Simulation summary

r²SCAN run on tetragonal WCo₂Ni (I4̄m2), (100) surface plane, slab thickness = 3.5 Å finished: N(E) within ~0.2 eV of EF = 0.517 states/eV per atom, spin polarization around the Fermi energy = 22.88 %, max. atomic spin moment ms = 1.908 μ_B